With DFT-r2SCAN, we obtain for the (115) surface plane of orthorhombic TiHfSi₄ [Amm2, No. 38] a specific surface energy of 1.7 J/m².

With DFT-r2SCAN, we obtain for the (111̄) surface plane of monoclinic Ga₁₆In₇SbN₂₄ [Pm, No. 6] a specific surface energy of 1.5 J/m².